Simulation summary

## MgZrO3 (magnesium zirconate) (R-3)
hybrid DFT (HSE06) results
calculated smallest valence-to-conduction band separation at the same k-point: 6.34 eV
calculated band gap including spin-orbit coupling: 6.31 eV
ρ_calc: 4.70 g/cm³
formation energy with respect to competing phases: 65 meV/atom

## CaCdSe2 (P-4m2)
r²SCAN+rVV10 results
calculated smallest valence-to-conduction band separation at the same k-point: 2.13 eV

## K2Ge2Si2O7 (P-3m1)
hybrid DFT (HSE06) results
calculated smallest valence-to-conduction band separation at the same k-point: 4.87 eV
calculated band gap including spin-orbit coupling: 4.50 eV

## Sr3Al2O6 (R-3)
hybrid DFT (HSE06) results
calculated smallest valence-to-conduction band separation at the same k-point: 4.93 eV
experimental value: Sr3Al2O6 (Pa-3): band gap 6.3 eV

## Ba2Zr7O16 (R-3)
hybrid DFT (HSE06) results
calculated smallest valence-to-conduction band separation at the same k-point: 5.68 eV

## KPaO3 (Pm-3m)
hybrid DFT (HSE06) results
calculated smallest valence-to-conduction band separation at the same k-point: 5.36 eV

## Ni2V4O9 (P-1)
hybrid DFT (HSE06) results
calculated smallest valence-to-conduction band separation at the same k-point: 1.85 eV
ρ_calc: 5.22 g/cm³
formation energy with respect to competing phases: 17 meV/atom

## alpha-arsenic selenide
hybrid DFT (HSE06) results
calculated smallest valence-to-conduction band separation at the same k-point: 2.26 eV
experimental value: As2Se3 (phase not stated): smallest direct gap 2.2 eV (single crystal, optical absorption and photoconduction)

## K2WO4 (C2/m)
DFT (r2SCAN) results
calculated smallest valence-to-conduction band separation at the same k-point: 5.43 eV

## CuCd2GaTe4 (I-42m)
hybrid DFT (HSE06) results
calculated smallest valence-to-conduction band separation at the same k-point: 1.29 eV
calculated band gap including spin-orbit coupling: 1.01 eV

## BaPr2NiO5 (Immm)
r²SCAN+U results
remark: 4f levels left out
calculated smallest valence-to-conduction band separation at the same k-point: 2.75 eV

## Rb2Ba6Sb5HO (I4/mcm)
hybrid DFT (HSE06) results
calculated smallest valence-to-conduction band separation at the same k-point: 1.60 eV